First-principles data

harmonic transition-state theory on rev-vdW-DF2 predicts that the reaction AlCl3* → AlCl2* + Cl* on Al/Ir-terminated IrAl(110) precovered with 3.9 Al per nm² (1.02 nm² cell) (remark: this method missed its lab check on clean surfaces' barriers; may be too fast, as any rise to the separated fragments isn't counted) has a log10 of the reactive sticking probability at 300 °C of 0.0.

r²SCAN+rVV10 predicts that the band of the O-H stretch of weakly hydrogen-bonded OH bonded to Si (the higher in wavenumber of 2 such; 2 modes per cell) at the reacting site before the step O-H* + SiMe2(NMe2)2 → O-SiMe2(NMe2)* + HNMe2 on (101) surface of α-cristobalite SiO₂ with 4.9 Q³ silanols/nm² (A_cell = 1.6 nm²) (remark: such values missed their lab check in r2SCAN+rVV10; rough for a hydrogen-bonded group) has a Morse-estimated fundamental ν01 of 3582 cm-1.

r²SCAN gives Ge dangling bond with two Ge and one O back bonds near the Ge(001)/HfO₂ interface (0.4 Å into the Ge from interface 2, the lower (001) face of Ge against HfO2, total charge +1, reaction: Ge-H → bare Ge + H in a nearby bond) (remark: one path at one site in one model; a route with other bond changes is lower; more than one step, with one saddle converged; a carrier stays in the bands, so the reacting atoms have another charge; not checked against measurements) a forward reaction barrier of 1.66 eV and an activation energy of the reverse reaction of 0.52 eV.

r²SCAN+rVV10 gives the etch step (*Ge)2(*GeF)GeF + HCl(g) → (*Ge)2GeClF + *GeHF (HCl breaking the Ge-Ge dimer bond) on fluorine-passivated Ge(100)-2×1 surface with one fluorine atom on each dimer atom (1.28 nm² slab model) a change in the slab's outward dipole per simulation cell on going from the unreacted surface to the saddle point of 0.49 e Å, a partial atomic charge (Hirshfeld) of the reacting Cl in the transition structure of 0.13 e, a partial atomic charge (Hirshfeld) of the reacting H in the transition structure of 0.09 e and an outward supercell dipole with surface-bound products minus that of the starting surface of 0.30 e Å.

r²SCAN+rVV10 predicts that the band of the scissor of CH2 bonded to two C (mixed with the antisymmetric deformation of CH3 bonded to C; one mode per cell) at the reacting site after the step O-H* + Si(nPr)Cl3 → O-Si(nPr)Cl2* + HCl on hydroxylated (-111)-oriented monoclinic HfO₂ surface with 2.3 × 10¹⁴ terminal and 2.3 × 10¹⁴ bridging OH per cm² (A_cell = 1.3 nm²) (remark: not checked against measurements; the product may have lower forms) has an IR band intensity per simulation cell (electric field along the surface normal) of 0.2 km/mol.

LAK on r²SCAN geometries gives an O atom (bonded to 1 In and 2 Ga; 3.34 Å from the defect) at interstitial H (charge +1; as a hydroxyl; nearest metals Ga at 2.4 Å, Ga at 2.7 Å, Ga at 2.7 Å, Ga at 3.4 Å and In at 3.5 Å) in amorphous mixed oxide of indium, gallium and zinc in the atomic proportions 2:3:1 (remark: such values missed their lab check; a learned potential made the glass) a ¹⁷O quadrupole coupling constant (C_Q) of 5.66 MHz.

LAK on r²SCAN geometries gives an O atom (bonded to 1 In and 3 Zn; 1.58 Å from the defect) at an O vacancy with one H 3.7 Å away (charge +1; as H on metal; the missing O was bonded to 3 In and 2 Zn; the metals nearest to the vacant site are Zn at 2.2 Å, In at 2.2 Å, In at 2.3 Å, In at 2.5 Å and Zn at 2.5 Å) in amorphous In-Ga-Zn oxide (In:Ga:Zn = 2:1:3) (remark: such values missed their lab check; a learned potential made the glass) a ¹⁷O quadrupole coupling constant (C_Q) of -3.12 MHz.

HSE predicts that a regular Ge-Ge bond with added NH near the interface of GeO2 on Ge(001) (depth in Ge = 1.1 Å, relative to interface 1) (remark: one site in one model) has a net spin magnetic moment in charge state 0 of 0.00 μB.

TASK on r²SCAN geometries gives La-doped In₂O₃ (Ia-3, 4.8×10²⁰ cm⁻³, 1.56% of In sites substituted) (r2SCAN cell dimensions of the dopant-free crystal, periodic neutral dopants on 6-coordinate sites with O ligands, local point group 2, spin-orbit effects excluded) (remark: not checked against measurements) a computed undoped band-gap energy Eg0 of 2.666 eV.

r²SCAN with semicore states predicts that an O atom (bonded to 2 In and 1 Ga at 1.77 to 2.15 Å) in amorphous indium-gallium oxide (1:1 In:Ga) (quenched structure 5, no defects) (remark: such values missed their lab check; a learned potential made the glass) has a ¹⁷O quadrupole coupling constant (C_Q) of 5.57 MHz.

rev-vdW-DF2 predicts that cyclo[CH(SiI)CHCHCHCH] adsorbate on Ni/Si-terminated NiSi(010), Miller indices for b < a < c has a Bader charge on the adsorbate (net) of -1.18 e, a ΔΦ upon adsorption (1 adsorbate per 1.16 nm²) of -0.36 eV and a harmonic ν_max of the adsorbate of 3093 cm-1.

HISS gives Cr incorporated on the Mg sublattice in magnesium monoxide (total magnetic moment 2 μB for q = +2 and 3 μB for q = +1) (remark: such values missed their lab check) a luminescence band width at 0 K for capture of an electron by the defect with charge +2 of 0.78 eV.